Q: What does transition-state theory on optB88-vdW//r2SCAN+rVV10 (no better than guessing on published processes) give for the initial uptake of bis(ethylcyclopentadienyl)ruthenium with no inhibitor on bare W(110) surface versus a methylated amorphous SiO2 surface used to model SiOCH, with 2.8 Si-CH3 and 1.4 OH per nm² (precursor partial pressure 10 Pa) (remark: r2SCAN+rVV10 missed its lab check on sticking probabilities; first steps on ideal surfaces, not a film's selectivity; one patch of a glass that a learned potential made; the limits are for a further step that takes 1 s or no time; the slab may have a lower form; this approach missed its lab check on selectivity; uptake on SiOCH may be too high; uptake on W(110) may be too high)?
A: The lower bound on log10(r_uptake on W(110) / r_uptake on SiOCH) at 150 °C is 14.4 and the upper limit of log10(R_W(110)/R_SiOCH) for uptake at 150 °C is 18.1.